Crystal  Space group  Method  Remark  Pugh's ductility index (B/G)  v_l [km/s]  Sound velocity v_T (shear mode) [km/s]  Debye velocity [km/s]  Debye temperature θ_D [K]  Amorphous limit of the lattice thermal conductivity [W/(m·K)]
Au4Ga2Sn5  C2/m  r2SCAN meta-GGA  metallic, and in good metals electrons carry most of the heat  5.72  2.88  1.09  1.23  130  0.35
La2TiRh4P3  P-4m2  r2SCAN meta-GGA  metallic, and in good metals electrons carry most of the heat  2.67  5.43  2.71  3.05  351  0.90
PdTiS2  R-3m  r2SCAN meta-GGA  metallic, and in good metals electrons carry most of the heat  3.06  5.14  2.45  2.76  312  0.81
LaSbO4  C2/c  r2SCAN meta-GGA  -  2.09  5.87  3.17  3.54  438  1.2
ScCrS3  R-3  r2SCAN meta-GGA  -  1.93  6.87  3.80  4.24  472  1.1
Cu3Cr8GeS16  R3m  r2SCAN meta-GGA  metallic, and in good metals electrons carry most of the heat  2.39  6.02  3.12  3.49  402  1.0
Sc5PtAu4  P4/mmm  r2SCAN meta-GGA  metallic, and in good metals electrons carry most of the heat  2.90  4.12  2.00  2.25  251  0.63
Ti4N3S  P6_3/mmc  r2SCAN meta-GGA  metallic, and in good metals electrons carry most of the heat  1.48  9.43  5.62  6.22  841  2.4